DFT results

Q: What does PBE give for CsAgPo [#63]?
A: The magnetic moment per atom is 0.00 Bohr magnetons per atom.